Computed values

According to rev-vdW-DF2, the reaction MoCp(CO)2(NO)* → MoCp(CO)2* + NO* on Mo(321) precovered with 10.8 O per nm² (1.67 nm² cell) (remark: this method missed its lab check on clean surfaces' barriers) has a barrier height from the adsorbed reactant to the transition state of 0.72 eV and a transition-state energy relative to the gas-phase reactant of -2.40 eV.

At the r²SCAN+rVV10//rev-vdW-DF2 level, the reaction RhCp(CO)2* → Rh(CO)2* + (Cp)* on Rh(111) precovered with 7.6 CO per nm² (1.57 nm² cell) (remark: the same calculation in rev-vdW-DF2 missed its lab check on clean surfaces' barriers; DFT didn't follow the whole path; the slab's lower magnetic state isn't used) shows a barrier height from the adsorbed reactant to the transition state of 1.37 eV and a transition-state energy relative to the gas-phase reactant of -2.04 eV.

At the optB88-vdW//rev-vdW-DF2 level, the reaction Cu(hfac)(vtms)* → Cu(hfac)* + vtms* on Al-terminated θ-CuAl2(001) precovered with 1.6 hfac per nm² (1.83 nm² cell, hfac: hexafluoroacetylacetonate, vtms: vinyltrimethylsilane, SiC5H12) (remark: the same calculation in rev-vdW-DF2 missed its lab check on clean surfaces' barriers; the surface itself rearranges; the layer rearranges into a higher form than its reference, and a lower one may exist; further bonds break past the saddle) shows a barrier height from the adsorbed reactant to the transition state of 0.89 eV and a transition-state energy relative to the gas-phase reactant of -2.10 eV.

At the optB88-vdW//rev-vdW-DF2 level, the reaction Ru(CH2CHCHCH2)(PhEt)* → Ru(cyclo[C(CHCH3)CHCHCHCHCH])(CH2CHCHCH2)* + H* on Ru(0001) precovered with 5.0 O per nm² (1.59 nm² cell, PhEt: ethylbenzene) (remark: the same calculation in rev-vdW-DF2 missed its lab check on clean surfaces' barriers; a pose with a barely broken bond is lower; an adsorbed state may be short-lived) shows a barrier height from the adsorbed reactant to the transition state of 0.42 eV.